Within DFT-r2SCAN, beryllium substituting for germanium (Be_Ge) in beta-Ge3N4 (site fraction 1/18) is found to have a substitution energy of 1.38 eV.
Within DFT-HSE06, Pt substituting for Ru in LaYRu4 (space group F-43m) (1 in 16) (remark: doubtful: it includes the strain energy of another functional's geometry) is found to have a substitution energy of -1.80 eV.
La substituting for Sr in Sr2CaInN (space group P4/mmm) (1 in 16) was studied in DFT-r2SCAN, where its substitution energy equals -1.29 eV.
Within MS1, Zn substituting for Cu in 2H-YCuO2 (space group P63/mmc) (1 in 8) (remark: doubtful: it includes the strain energy of another functional's geometry) is found to have a substitution energy of 1.00 eV.
Aluminum substituting for germanium (Al_Ge) in BaB2GeO6 (space group No. 148) (site fraction 1/7) was studied in r2SCAN+rVV10 (remark: doubtful: it includes the strain energy of another functional's geometry), where its substitution energy equals -1.77 eV.
Within DFT-PBEsol, scandium substituting for yttrium (Sc_Y) (16-fold site) in Y3Cu7Zn2 (space group No. 12) (site fraction 1/9) is found to have a substitution energy of -0.09 eV.
Within DFT-HSE06, Si substituting for Al in Au8Ag3Al2 (space group Cmmm) (1 in 4) is found to have a substitution energy of 1.16 eV.
Within GAM, tellurium substituting for arsenic (Te_As) (site 3 of 5) in In3Al3PAs5 (space group No. 6) (site fraction 1/10) (remark: doubtful: it includes the strain energy of another functional's geometry) is found to have a substitution energy of 0.81 eV.
Mo substituting for Au in Au (space group Fm-3m) (1 in 27) was studied in DFT-PBEsol, where its substitution energy equals 1.59 eV.
Within DFT-HSE06, boron substituting for nitrogen (B_N) (site 4 of 5) in HfZr6C2N5 (space group No. 44) (site fraction 1/10) is found to have a substitution energy of 2.41 eV.
Within DFT-HSE06, Pb substituting for In (site 5 of 6) in In6PAs2Sb3 (space group P1) (1 in 12) (remark: doubtful) is found to have a substitution energy of 1.14 eV.
Gold substituting for copper (Au_Cu) in Cu6GaO8 (space group No. 139) (site fraction 1/12) was studied in DFT-HSE06, where its substitution energy equals 1.20 eV.